## GdS2Br2 (#2)
r2SCAN+rVV10 results
first-neighbor distance r(S–S): 1.99 Å
nearest-neighbour bond length d(Gd–Br): 2.81 Å

## GaRh2Sc2 (#71)
r2SCAN results
N(EF): 0.52 per eV per atom

## Sn4Ag2Na3 (#12)
r2SCAN results
avg. Im ε_inter for λ from 800 to 2500 nm: 12

## MnCuSbO6 (#102)
HSE06 results
max. abs. magnetic moment per Mn atom (within atomic spheres): 2.62 Bohr magnetons
max. abs. magnetic moment per Cu atom (within atomic spheres): 1.14 Bohr magnetons
max. abs. magnetic moment per O atom (within atomic spheres): 0.12 Bohr magnetons

## Ta4PbO11 (#155)
r2SCAN results
mean Pb Bader volume: 21.5 Å^3
mean Ta Bader volume: 8.9 Å^3
mean O Bader volume: 13.3 Å^3

## tetragonal spinel TiMn2O4
r2SCAN+U results
avg. Bader charge (Mn): 1.52 e
avg. Bader charge (Ti): 2.37 e
avg. Bader charge (O): -1.35 e

## KYb(C2O4)2·4H2O (#15)
r2SCAN+rVV10 results
hole effective mass mh* at 10° from the (100) normal: 4.1 m0
valence-band hole effective mass at an angle of 10° to c: 30 m0

## ordered W0.5Mo0.5O3 (#38)
GW (G0W0@r2SCAN) results
calculated band gap: 3.01 eV

## MgScLa3 (#12)
r2SCAN results
B0: 25 GPa

## EuRbP4O12 (#14), 151Eu Mössbauer spectrum
r2SCAN results
isomer shift at Eu nuclei (EuF3 standard): 1.6 mm/s

## Sn2Se2S (Immm)
r2SCAN+rVV10 results
real relative permittivity (n² − k²) at 633 nm: 9.3
ε″(633 nm): 13

## Fe3Na2F8 (#12)
r2SCAN+U results
effective electron mass at 4° to the a* axis: 0.60 m0
electron effective mass perpendicular to that direction: 0.55 m0

## Sn3Zn3Sr (#166)
r2SCAN results
first-neighbor distance r(Zn–Zn): 2.59 Å
nearest-neighbour bond length d(Zn–Sn): 2.83 Å
nearest-neighbour bond length d(Sr–Zn): 3.35 Å

## IrF5 (C2/c)
r2SCAN+rVV10 results
valence-band hole effective mass at an angle of 3° to c: 2.7 m0
hole effective mass mh* at 3° from the (100) normal: 26 m0
hole mass along the b-axis: 40 m0

## MnGa2Te3S (P1)
r2SCAN+rVV10 results
distance to the convex hull: 51 meV per atom
cohesive energy: 3.41 eV per atom
ρ_calc: 5.05 g/cc
formation energy per atom including spin-orbit coupling: -0.531 eV per atom

## CoGe2 (#12)
r2SCAN results
enthalpy of formation: 0.04 eV per atom

## Rb2C2 (#62)
r2SCAN results
CBM effective mass: 2.00 m0

## NbMnSi (Pnma)
r2SCAN results
elastic modulus c11: 341 GPa
elastic modulus c12: 151 GPa
elastic modulus c13: 86.4 GPa
elastic modulus c22: 275 GPa
elastic modulus c23: 118 GPa
elastic modulus c33: 339 GPa

## Bi2Ba5O2 (#12)
r2SCAN+rVV10 results
valence-band hole effective mass at an angle of 5° to c: 0.72 m0
hole effective mass mh* at 5° from the (100) normal: 4.8 m0
hole mass along the b-axis: 5.8 m0

## InBiSe3 (#36)
r2SCAN+rVV10 results
bismuth electric field gradient (Vzz): 2.23 ×10²¹ V/m²
asymmetry parameter η of the Bi EFG tensor: 0.82
magnitude of CQ(Bi): 22.7 MHz
highest zero-field quadrupole resonance frequency of the Bi nuclei: 3.57 MHz
indium electric field gradient (Vzz): 8.21 ×10²¹ V/m²
asymmetry parameter η of the In EFG tensor: 0.30

## AcSrAsSe (#160)
r2SCAN + spin-orbit coupling results
energy separation between the VBM and the split-off band: 0.32 eV
valence-band spin splitting: 0.00 meV
conduction-band spin splitting Δc: 4 meV
spin-splitting strength α in the conduction band: 0.26 eV Å

## LaCaON (#123)
r2SCAN results
calculated smallest valence-to-conduction band separation at the same k-point: 0.70 eV

## A15 Cr3Si
r2SCAN results
K/G: 0.92
longitudinal sound velocity: 7.35 km/s
transverse acoustic velocity: 4.90 km/s
vm: 5.36 km/s
Debye temp.: 707 K
theoretical minimum κL: 1.9 W/(m·K)
measured: Cr3Si (Pm-3n): Debye temperature = 439 K (film, from parallel-resistor fit to resistivity curve, Bloch-Grüneisen resistivity fit)

## FeCoLaCaO6 (#7)
HSE06 results
max. abs. magnetic moment per Fe atom (within atomic spheres): 3.88 Bohr magnetons
max. abs. magnetic moment per Co atom (within atomic spheres): 1.41 Bohr magnetons

## Ni2IrPt3 (Cmmm)
r2SCAN results
N(EF): 1.12 per eV per atom

## InLiNa2Br4 (#63)
r2SCAN+rVV10 results
me* (DOS): 2.3 m0
effective density of states at the conduction band edge at 300 K: 8.7e+19 cm^-3
energy offset of the second conduction band from the first: 0.00 eV
valence-band hole effective mass: 3.2 m0
valence-band density-of-states effective mass: 7.1 m0
effective density of states in the valence band at 300 K: 4.7e+20 cm^-3

## Ir5Y2P2 (#123), 193Ir Mössbauer spectrum
r2SCAN results
average Mössbauer isomer shift (IS) referenced to iridium metal: -0.12 mm/s

## ZnPd4 (#43)
r2SCAN results
mean Pd Bader volume: 15.7 Å^3
mean Zn Bader volume: 11.3 Å^3

## Sn3Au (#121)
r2SCAN results
atomic volume: 24.9 Å3/atom

## Ga2Zn3Ba (#12)
r2SCAN results
avg. Bader charge (Ba): 1.14 e
avg. Bader charge (Zn): -0.07 e
avg. Bader charge (Ga): -0.47 e

## AlPt2Sc2 (#15)
r2SCAN results
bandwidth of hyperbolic dispersion: 0.00 eV
avg. Im ε_inter for λ from 800 to 2500 nm: 38

## Pd9CoTi2 (#123)
r2SCAN results
magnetic moment per atom: 0.00 μB/atom